Simulation summary

| Compound | Method | Remark | Result |
|---|---|---|---|
| cubic yttrium nitride (100)/chalcopyrite silver aluminum telluride (110) heterojunction | r2SCAN+rVV10 with HSE06 band edges | - | valence-band offset (film minus the substrate) -0.33 eV; conduction-band offset (film minus the substrate) -1.23 eV |
| chalcopyrite magnesium germanium arsenide (100)/tetragonal zinc germanium arsenide (100) heterojunction, fit 2 | r2SCAN+rVV10 with dielectric-dependent hybrid r2SCAN band edges | not checked against measurements | valence-band offset (film minus the substrate) -0.47 eV; conduction-band offset (film minus the substrate) 0.24 eV |
| rhombohedral La₄Ti₃O₁₂(0001)/aragonite-type neodymium orthoborate (011) heterojunction | r2SCAN+rVV10 with HSE06 band edges | 4f levels left out | valence-band offset (film minus the substrate) -0.11 eV; conduction-band offset (film minus the substrate) -2.03 eV |
| tetragonal digallium pentatelluride (100)/indium monoselenide (0001) [P6̄m2] heterojunction | r2SCAN+rVV10 with HSE06 band edges | - | valence-band offset (film minus the substrate) -0.30 eV; conduction-band offset (film minus the substrate) 0.09 eV |
| rhombohedral RbYS₂(101̄4)/cubic ScNiSb(110) heterojunction | r2SCAN+rVV10 with HSE06 band edges | - | valence-band offset (film minus the substrate) -2.31 eV; conduction-band offset (film minus the substrate) 0.55 eV |
| F-43m BeTe(110) on F-43m SiGe(110) | r2SCAN+rVV10 | not checked against measurements | valence-band offset (film minus the substrate) -0.67 eV; conduction-band offset (film minus the substrate) 0.68 eV |
| P21/c La2SiO5(010) on P-6m2 GaSe(0001) | r2SCAN+rVV10 with HSE06 band edges | - | valence-band offset (film minus the substrate) -1.30 eV; conduction-band offset (film minus the substrate) 3.16 eV |
| wolframite indium niobate (010)/tetragonal Ba₂HfS₄(001) heterojunction | r2SCAN+rVV10 with HSE06 band edges | - | valence-band offset (film minus the substrate) -1.55 eV; conduction-band offset (film minus the substrate) 1.69 eV |
| F-43m CdTe(110) on I-42d ZnSnSb2(110) | r2SCAN+rVV10 with dielectric-dependent hybrid r2SCAN band edges | not checked against measurements | valence-band offset (film minus the substrate) -0.95 eV; conduction-band offset (film minus the substrate) 0.34 eV |
| M'-GdTaO₄(111̄)/cubic rubidium hexachloroplatinate (100) heterojunction | r2SCAN+rVV10 with HSE06 band edges | 4f levels left out | valence-band offset (film minus the substrate) -0.89 eV; conduction-band offset (film minus the substrate) 1.70 eV |
| tetragonal strontium hydride chloride (001)/silicon carbide (110) [F4̄3m] heterojunction | r2SCAN+rVV10 with HSE06 band edges | - | valence-band offset (film minus the substrate) -1.11 eV; conduction-band offset (film minus the substrate) 1.71 eV |
| F-43m AlP(110) on Fm-3m K2PtCl6(110) | r2SCAN+rVV10 with HSE06 band edges | - | valence-band offset (film minus the substrate) 0.92 eV; conduction-band offset (film minus the substrate) 0.26 eV |
| Pnnm RuSb2(110) on P-4m2 CdZnTe2(100) [zincblende (110)] | r2SCAN+rVV10 with HSE06 band edges | - | valence-band offset (film minus the substrate) 0.00 eV; conduction-band offset (film minus the substrate) -1.01 eV |
| hexagonal indium nitride (101̄0)/cubic carbon(100) heterojunction, fit 3 | r2SCAN+rVV10 | this method missed its lab check | valence-band offset (film minus the substrate) -0.50 eV; conduction-band offset (film minus the substrate) -4.79 eV |
| I-42d CuInTe2(110) on F-43m ZnTe(110) | HSE06 | - | valence-band offset (film minus the substrate) 0.43 eV |
| rhombohedral RbLuO₂(0001)/hexagonal boron nitride (0001) heterojunction | r2SCAN+rVV10 with HSE06 band edges | - | valence-band offset (film minus the substrate) 4.46 eV; conduction-band offset (film minus the substrate) 4.11 eV |
| Fm-3m NaCl(110) on P4mm PbTiO3(100) | r2SCAN+rVV10 with HSE06 band edges | - | valence-band offset (film minus the substrate) -0.64 eV; conduction-band offset (film minus the substrate) 3.19 eV |
| I-42d CuAlSe2(110) on I-42d MgGeP2(110) | r2SCAN+rVV10 | not checked against measurements | valence-band offset (film minus the substrate) 0.45 eV; conduction-band offset (film minus the substrate) 0.29 eV |
| tetragonal Sm₂O₂Te(101)/tetragonal yttrium phosphate (100) heterojunction | r2SCAN+rVV10 with HSE06 band edges | 4f levels left out | valence-band offset (film minus the substrate) 3.94 eV; conduction-band offset (film minus the substrate) -1.90 eV |
| trigonal neodymium oxyselenide (011̄1)/cubic cesium hydride (100) heterojunction | r2SCAN+rVV10 with HSE06 band edges | 4f levels left out | valence-band offset (film minus the substrate) 0.09 eV; conduction-band offset (film minus the substrate) -0.15 eV |
| tetragonal HgCdTe₂(100) [zincblende (110)]/tetragonal zinc tin phosphide (110) heterojunction | r2SCAN+rVV10 with HSE06 band edges | - | valence-band offset (film minus the substrate) 0.04 eV; conduction-band offset (film minus the substrate) -1.25 eV |
| titanium dioxide (101) [I4₁/amd]/cubic indium arsenide (110) heterojunction | r2SCAN+rVV10 with HSE06 band edges | - | valence-band offset (film minus the substrate) -3.04 eV; conduction-band offset (film minus the substrate) 0.26 eV |
| rhombohedral RbTmO₂(0001)/rhombohedral barium hexafluorosilicate (112̄0) heterojunction | r2SCAN+rVV10 with HSE06 band edges | 4f levels left out | valence-band offset (film minus the substrate) 7.97 eV; conduction-band offset (film minus the substrate) 2.77 eV |
| Ia-3 Lu2O3(100) on P42/mcm AgTaF6(001) | r2SCAN+rVV10 with HSE06 band edges | - | valence-band offset (film minus the substrate) 1.37 eV; conduction-band offset (film minus the substrate) 1.89 eV |